First-principles data

| crystal | symmetry | system | functional | remark | result | experiment |
|---|---|---|---|---|---|---|
| La8As3PS4 | R-3m, No. 166 | neutral As on the S site (site 2 of 2), supercell size: 32 atoms | DFT (PBEsol) | - | average DOS within approximately ±0.4 eV of the Fermi level 0.362 states/eV per atom | - |
| ZrPtSe2Te2 | P-3m1, No. 164 | neutral Te interstitial, supercell size: 24 atoms | r2SCAN+rVV10 | - | maximum atomic displacement in the host lattice 0.361 Å | - |
| lanthanum indium oxide (LaInO3) | P6_3/mmc, No. 194 | - | DFT (r2SCAN) | - | calculated band-gap energy 2.72 eV | - |
| (10-11)-oriented intermetallic Ta2W3Mo2 surface | R-3m, No. 166 | film 11.4 angstroms in thickness | DFT (PBEsol) | - | WF 3.96 eV | - |
| magnesium manganese indium sulfide (MgMnIn4S8) | R3m, No. 160 | - | DFT (r2SCAN) | doubtful: it includes the strain energy of another functional's geometry | enthalpy of formation -0.95 eV/atom | - |
| hafnium vanadium oxide (HfVO4) | Pmmm, No. 47 | - | MACE-MPA-0 (machine-learned potential) | - | lowest optical-branch frequency at the BZ center (negative for an imaginary mode) -247.2 1/cm | - |
| titanium vanadium chloride (TiVCl6) | C2/m, No. 12 | Mn atom occupying a vanadium lattice site, 1 out of 4 | rVV10 | - | total spin magnetic moment of the cell 2 μB; max. atomic spin moment ms 4.314 μB | - |
| AgAlS2 | R-3m | (11-20) surface, 12.3 Å film | r2SCAN+D3(BJ) | - | E_vac − E_CBM 3.98 eV | - |
| ZnCd3Sn4As6Sb2 | P1 | - | hybrid DFT (HSE06) | doubtful: it includes the strain energy of another functional's geometry | energy of mixing ΔE_mix (reference states: Cd2Sn2As3Sb and Zn2Sn2As3Sb, both in space group C2) 5.768 meV per atom | - |
| In4GaP4As | I-4m2 | - | PBEsol+D3 | - | conduction-band effective mass 0.05 m₀ | - |
| Na3MgHP2O8 | P-1 | neutral P vacancy, 45-atom cell | EV93 | - | total spin magnetic moment of the cell 0.998 μB; max. atomic spin moment ms 0.718 μB | - |
| intermetallic MgRh4Zn3 | R-3m, No. 166 | neutral Rh on the Mg site, supercell size: 32 atoms | SOGGA11 | - | average DOS within approximately ±0.4 eV of the Fermi level 0.837 states/eV per atom | - |
| intermetallic CrAu3 | I4/mmm, No. 139 | neutral Au vacancy defect (site 2 of 2), Au-rich case, periodic cell with 32 atoms | MACE-MPA-0 (machine-learned potential) | - | defect formation energy 0.86 eV | - |
| Li2SrPH | Cmcm, No. 63 | - | PET-OMAD-S (machine-learned potential) | - | shear modulus (VRH average) 31.91 GPa; VRH Young's modulus 75.90 GPa; highest zone-center phonon frequency of the computed cell 991.2 1/cm; Poisson's ratio (Hill) 0.189; polycrystalline longitudinal elastic wave velocity vl 5.462 km/s; speed of sound (shear waves, polycrystal) 3.382 km/s | - |
| silver indium selenide (AgInSe2) | R-3m, No. 166 | (11-20)-oriented surface, film 9.9 angstroms in thickness | hybrid DFT (HSE06) | doubtful | calculated smallest direct gap 0.441 eV | bulk AgInSe2 (chalcopyrite, I-42d): band gap 1.24 eV (300 K) |
| (10-10)-oriented intermetallic CaCu2Al surface | P6_3/mmc, No. 194 | film 10.9 angstroms in thickness | DFT (LDA) | doubtful: it includes the strain energy of another functional's geometry | specific surface energy 1.71 J/m2 | - |
| Cu2CrS4 | - | Fe substituting for Cu in a sheet, 1 in 8 | r2SCAN+rVV10 | doubtful | ionization energy 5.60 eV | - |
| cesium zinc arsenide (CsZnAs) | P-6m2, No. 187 | - | DFT (r2SCAN) | - | lattice constant a 4.245 Å; lattice parameter c 5.896 Å | - |
| Ba6SSe5 | C2/m, No. 12 | Sb atom occupying a Se lattice site (site 2 of 3), 1 out of 20 | DFT (r2SCAN) | - | total spin magnetic moment of the cell 1 μB | - |
| hR24-WB3 | R-3m | P substituting for B, 1 in 24 | LAK | - | average DOS within approximately ±0.4 eV of the Fermi level 0.142 states/eV per atom | - |
| SrMgZn2F8 | Cmmm | (010) surface, 3.5 Å film | vdW-DF | - | ionization energy 6.67 eV | - |
| dysprosium cobalt silicide (DyCo2Si2) | I4/mmm, No. 139 | - | MVS | - | average DOS within approximately ±0.4 eV of the Fermi level 0.754 states/eV per atom; spin polarization near the Fermi level -14.53 %; max. atomic spin moment ms 5.053 μB | - |
| chromium tantalum carbide (CrTaC2) | P4/mmm, No. 123 | (110)-oriented surface, film 10.8 angstroms in thickness | DFT (LDA) | - | WF 4.38 eV | - |
| InMnF3 | Ama2 | (100) surface, 8.1 Å film | HSEsol | not the ground state | calculated band-gap energy 3.69 eV | - |